First-principles data

FeAlF5 [Immm], gap: HSE06, wavelength: 589, thickness: 500; an independent-particle absorption spectrum (r2SCAN+U, shifted to HSE06's gap); computed absorption onset offset E_onset − Eg 2.50 eV; n at 589 nm 1.44; optical birefringence at 589 nm 0.002
orthorhombic ordered Sn0.5Ge0.5Se [Pmc21]; rev-vdW-DF2; ΔHf -0.35 eV/atom